First-principles data

Q: What does PET-OMat-S+D3(BJ) (machine-learned potential) give for BiSbSe2S (R3m)?
A: The volume is 26.5 Å³/atom.

Task: estimate the GLLB-SC result for 1T-hafnium disulfide (P-3m1, no. 164).
Answer: mean electron mass 0.66 m_e

Task: estimate the DFT (PBE) result for the (010) orthorhombic ordered TaAs₀.₅P₀.₅ surface (Imm2, no. 44) (5.1 Å thick film).
Answer: mean distance to the nearest neighbour 2.503 Å, distance between the film's outermost nuclei 3.684 Å and shortest distance between two atoms 2.443 Å

Q: What does DFT (PBEsol) give for Hf2ZrTiO8 (I-4) (remark: doubtful: the cell and its end members may not have kept one structure)?
A: The energy of mixing from HfZrO4 and HfTiO4 in the I41/a structure is 3.672 meV/atom.

Task: estimate the revPBE result for the (101) φ-AgIn₂ surface (4.3 Å thick film).
Answer: work function 3.97 eV

Task: estimate the HSE06@PBE result for a sheet of Ga3TeSe2.
Answer: electron affinity 3.59 eV

Task: estimate the DFT (PBE) result for rhombohedral ordered InP₀.₅Sb₀.₅ (R3m, no. 160).
Answer: density of states within about 0.4 eV of the Fermi level 0.080 states/eV per atom

Task: estimate the PBE+D3 result for the (100) tetragonal AlNO₄ surface (I-4, no. 82) (6.9 Å thick film).
Answer: electron affinity 4.55 eV